Simulation summary

compound, symmetry, case, functional, result
Pb3ZrTi2O9, "Pmm2, no. 25", "+1.5% strain along [100], no Poisson relaxation", DFT-PBEsol, m_h* (harmonic average over directions) 0.513 m0; strain energy per atom 1.737 meV per atom; uniaxial stress (tension positive) 3.193 GPa
Ag5InSn2, "Pmm2, no. 25", -, DFT-r2SCAN, calculated electronic band gap 0.00 eV